{"formula": "Mg₀.₆₃₆Hg₀.₃₆₄S", "sg": "No. 216", "case": "statistically disordered mixed crystal", "xc": "r²SCAN+rVV10", "ΔE_mix [meV/atom]": 4.9, "regular-solution interaction parameter [eV per shared site]": 0.042, "ρ [g/cm³]": 4.25, "unit-cell volume increase over the Vegard value [%]": -0.3}
{"formula": "Ti₃Te₂Se₂", "sg": "No. 12", "case": "statistically disordered mixed crystal", "xc": "r²SCAN+rVV10", "ΔE_mix [meV/atom]": 25.2, "regular-solution interaction parameter [eV per shared site]": 0.176, "net spin magnetization [Bohr magnetons per atom]": 0.11, "ρ [g/cm³]": 5.93, "unit-cell volume increase over the Vegard value [%]": 0.6}
{"formula": "SrAl₂In₂", "sg": "No. 139", "case": "statistically disordered mixed crystal", "xc": "r²SCAN", "ΔE_mix [meV/atom]": 19.6, "regular-solution interaction parameter [eV per shared site]": 0.098, "ρ [g/cm³]": 4.85, "unit-cell volume increase over the Vegard value [%]": -0.4}
{"formula": "Ba₀.₅₂₄Sr₀.₄₇₆TiO₃", "sg": "No. 221", "case": "statistically disordered mixed crystal", "xc": "r²SCAN", "remark": "The cell didn't keep the structure that is given, since the atoms of one kind of site moved 0.11 Å together, so its values are those of a distorted form", "ΔE_mix [meV/atom]": 0.6, "regular-solution interaction parameter [eV per shared site]": 0.011, "ρ [g/cm³]": 5.57, "unit-cell volume increase over the Vegard value [%]": 1.2}
{"formula": "GdFe₀.₂₅V₀.₇₅O₃", "sg": "No. 62", "case": "statistically disordered mixed crystal", "xc": "r²SCAN+U", "ΔE_mix [meV/atom]": 3.7, "regular-solution interaction parameter [eV per shared site]": 0.098, "net spin magnetization [Bohr magnetons per atom]": 0.00, "ρ [g/cm³]": 7.41, "unit-cell volume increase over the Vegard value [%]": 0.0}
{"formula": "VNbB₃", "sg": "No. 63", "case": "statistically disordered mixed crystal", "xc": "r²SCAN", "ΔE_mix [meV/atom]": 45.9, "regular-solution interaction parameter [eV per shared site]": 0.459, "ρ [g/cm³]": 6.34, "unit-cell volume increase over the Vegard value [%]": 1.2}
{"formula": "Bi₄Ge₀.₇Sn₀.₃Te₇", "sg": "No. 164", "case": "statistically disordered mixed crystal", "xc": "r²SCAN+rVV10", "ΔE_mix [meV/atom]": 1.7, "regular-solution interaction parameter [eV per shared site]": 0.097, "ρ [g/cm³]": 7.43, "unit-cell volume increase over the Vegard value [%]": 0.0}
{"formula": "ZnO₀.₀₇₃Se₀.₉₂₇", "sg": "No. 216", "case": "statistically disordered mixed crystal", "xc": "r²SCAN", "ΔE_mix [meV/atom]": 35.0, "regular-solution interaction parameter [eV per shared site]": 1.038, "ρ [g/cm³]": 5.34, "unit-cell volume increase over the Vegard value [%]": -0.3}
{"formula": "Pd₀.₂₅Ni₀.₇₅Si", "sg": "No. 62", "case": "statistically disordered mixed crystal", "xc": "r²SCAN", "ΔE_mix [meV/atom]": 25.7, "regular-solution interaction parameter [eV per shared site]": 0.275, "ρ [g/cm³]": 6.47, "unit-cell volume increase over the Vegard value [%]": 0.6}
{"formula": "In₀.₇₅Sb₁.₂₅S₃", "sg": "No. 62", "case": "statistically disordered mixed crystal", "xc": "r²SCAN+rVV10", "remark": "The cell didn't keep the structure that is given, since its atoms moved up to 1.2 Å from their sites, so its values are those of a distorted form", "ΔE_mix [meV/atom]": -0.4, "regular-solution interaction parameter [eV per shared site]": -0.005, "ρ [g/cm³]": 4.58, "unit-cell volume increase over the Vegard value [%]": -3.4}
{"formula": "ZnSiAs0.75P1.25", "sg": "I-42d", "case": "random alloy", "xc": "r²SCAN", "ΔE_mix [meV/atom]": 6.8, "regular-solution interaction parameter [eV per shared site]": 0.058, "ρ [g/cm³]": 3.94, "unit-cell volume increase over the Vegard value [%]": -0.1}
{"formula": "Zr₆Fe₀.₂₅Pt₀.₇₅Sb₂", "sg": "No. 189", "case": "statistically disordered mixed crystal", "xc": "r²SCAN", "ΔE_mix [meV/atom]": 0.9, "regular-solution interaction parameter [eV per shared site]": 0.043, "net spin magnetization [Bohr magnetons per atom]": 0.00, "ρ [g/cm³]": 8.04, "unit-cell volume increase over the Vegard value [%]": -0.3}